{"formula": "tetragonal HfZrGe₂O₈", "sg": "I4̄", "xc": "PET-OMat-S (machine-learned potential)", "mean atomic volume [Å3/atom]": 10.7}
{"formula": "rhombohedral CsPt₂Se₃", "sg": "R3̄m", "case": "at 6 GPa", "xc": "DFT (PBEsol)", "mean atomic volume [Å3/atom]": 24.1}
{"formula": "rhombohedral PbSiPAs", "sg": "R3m", "case": "at 2 GPa", "xc": "DFT-LDA", "average v_F [10⁵ m/s]": 10.77}
{"formula": "cooperite (platinum monosulfide)", "case": "+1.5% biaxial strain in the (100) plane", "xc": "MACE-MPA-0 (machine-learned potential)", "wavenumber of the lowest-lying optical phonon at the Brillouin zone centre (negative if imaginary) [1/cm]": 89.11}
{"formula": "ZrSi4C3Ge2", "sg": "R3m", "xc": "PET-OMat-S (machine-learned potential)", "remark": "doubtful: it includes the strain energy of another functional's geometry", "E_f [eV/atom]": 0.04}
{"formula": "ScAlO3", "sg": "R32", "case": "+1.5% uniaxial strain along [0001]", "xc": "DFT (PBEsol)", "E(ε) − E(0) [meV per atom]": 1.740, "uniaxial tensile stress (negative in compression) [GPa]": 3.890}
{"formula": "hexagonal Zn₄InAlO₇", "sg": "P6₃/mmc", "xc": "DFT (PBE)", "conduction-band effective mass [m₀]": 0.22}
{"formula": "PdS₂ (palladium disulfide)", "case": "freestanding sheet", "xc": "HSE06@PBE", "electron affinity χ [eV]": 4.20}
{"formula": "rhombohedral InAl₂GaS₆", "sg": "R3", "xc": "MACE-MPA-0 (machine-learned potential)", "mean atomic volume [Å3/atom]": 19.0}
{"formula": "orthorhombic WMoN₂", "sg": "Pmc2₁", "case": "-3% biaxial strain in the (100) plane", "xc": "SevenNet-l3i5 (machine-learned potential)", "mean atomic volume [Å3/atom]": 10.1}
{"formula": "monoclinic Si₃Ge₃N₈", "sg": "Pm", "case": "+0.5% biaxial strain in the (001) plane", "xc": "DFT (PBE)", "mean atomic volume [Å3/atom]": 11.7}
{"formula": "rhombohedral Ba₂LaSbO₆", "sg": "R3̄", "xc": "PET-OMat-S (machine-learned potential)", "mean atomic volume [Å3/atom]": 16.6}